Calculated properties

formula  symmetry  system  experiment  functional  remark  result
AsGa$_{2}$InP$_{2}$  I-4m2, #119  -  -  vdW-DF3-opt2  -  calculated E$_{g}$ 0.57 eV
NaLiTlSb (sodium lithium thallium antimonide)  R3m, #160  -  -  SCAN  doubtful: it includes the strain energy of another functional's geometry  formation energy per atom -0.35 eV/atom
tungstenite (S$_{2}$W)  P6$_{3}$/mmc, #194  -  -  GFN1-xTB (tight binding)  doubtful: it relaxed to a cell whose proportions differ from the given one's by over 8%  lowest zone-center optical phonon frequency (negative if imaginary) 23.52 1/cm
Mg-Pd-Cu-Ga compound MgPdCuGa  F-43m, #216  lattice parameters set to MgPdCuSi values  -  SCAN  -  density of states within about 0.2 eV of the Fermi energy 0.275 states/eV per atom; ⟨v$_{F}$⟩ 11.54 10⁵ m/s
NbAl2Mn3  P4/mmm  -  -  r²SCAN  without LO-TO splitting  highest phonon wavenumber at q = 0 (without LO–TO splitting) 297 1/cm
S$_{3}$Sb$_{2}$  P2$_{1}$/c, #14  under biaxial strain of -1.6% in the (010) plane  unstrained S3Sb2 (orthorhombic, Pnma): band gap 1.72 eV (298 K, direct)  HISS+SOC  -  calculated E$_{g}$ 2.42 eV
SrBaTi2N4  P4mm  -  -  SevenNet-l3i5 (machine-learned potential)  -  lowest zone-center optical phonon frequency (negative if imaginary) 80.30 1/cm
Ag$_{2}$O$_{7}$P$_{2}$  C2/m, #12  -  -  HSE  -  calculated min. direct gap 0.767 eV; G$_{VRH}$ 30.13 GPa; Young's modulus (Voigt–Reuss–Hill average) 78.66 GPa; Poisson's ratio (Voigt–Reuss–Hill average) 0.305; isotropic aggregate V$_{P}$ 4.880 km s⁻¹; polycrystalline shear wave velocity 2.583 km s⁻¹
As$_{2}$Ga$_{3}$InP$_{2}$  P3m1, #156  pressure: 4 GPa  -  HSE  -  volumetric change -4.747 %
Ta-V compound Ta$_{5}$V  Cmmm, #65  -  -  r2SCAN+SOC  -  calculated E$_{g}$ 0.00 eV
CoBiTe (cobalt bismuth telluride)  Pmn2$_{1}$, #31  -  -  r2SCAN+rVV10  -  volume 22.0 Å3/atom
BiS$_{2}$SbTe  P2/m, #10  -  -  rVV10  -  volume 28.9 Å3/atom
Cs2TlCl3  Immm  -  -  GGA-PBEsol  without LO-TO splitting  highest phonon wavenumber at q = 0 (without LO–TO splitting) 130 1/cm
Ca$_{2}$H$_{2}$Se  I4/mmm, #139  -  -  HSE  -  C13 21.39 GPa; C33 93.38 GPa; C44 18.89 GPa; Poisson's ratio (Voigt–Reuss–Hill average) 0.262; isotropic aggregate V$_{P}$ 5.301 km s⁻¹; polycrystalline shear wave velocity 3.012 km s⁻¹
MgAg$_{2}$SnTe$_{4}$ (magnesium silver tin telluride)  I-4, #82  -  -  SevenNet-l3i5 (machine-learned potential)  without LO-TO splitting  highest phonon wavenumber at q = 0 (without LO–TO splitting) 224 1/cm
CdGe$_{2}$O$_{8}$Zn$_{3}$  R-3m, #166  -  -  r²SCAN  -  lowest zone-center optical phonon frequency (negative if imaginary) 78.59 1/cm
ordered In$_{0.5}$Al$_{0.5}$N  I-42d, #122  -1.5% uniaxial deformation along [001]  In0.5Al0.5N (alloy, wurtzite, P63mc): optical gap 2.56 eV (film, sputtered on sapphire, degenerate n-type 10^20-10^21 cm-3, Burstein-Moss shifted)  AM05  -  calculated E$_{g}$ 1.40 eV
V6AlZn  Pm-3  -  -  r²SCAN  -  density 6.142 g/cm3; average nearest-neighbour interatomic distance 2.443 Å; unit-cell edge length a 4.756 Å; mean Zn-site bond distance (CN = 12) 2.657 Å
Mg2Pb3S3Se2  R-3m  +2% biaxial strain in the (10-10) plane  -  r²SCAN  -  ΔE vs. the undeformed cell 6.075 meV/atom; half-trace of the in-plane stress tensor (compression negative) 1.984 GPa
As$_{5}$B$_{2}$Ga$_{4}$Sb  P3m1, #156  -  -  r²SCAN  -  formation energy per atom -0.14 eV/atom
Al$_{2}$NP  P-4m2, #115  -  -  AFQMC  -  E$_{coh}$ 4.808 eV/atom
Y-Ru-Ga compound YRuGa$_{5}$  P4/mmm, #123  -  -  HSE  -  lowest zone-center optical phonon frequency (negative if imaginary) 84.43 1/cm
Sr4Au4As3P  Imm2  -  -  GGA-PBEsol  -  lowest zone-center optical phonon frequency (negative if imaginary) 17.93 1/cm
Th3P4-type N$_{4}$Ti$_{3}$  -  -  -  r²SCAN  -  volume 9.1 Å3/atom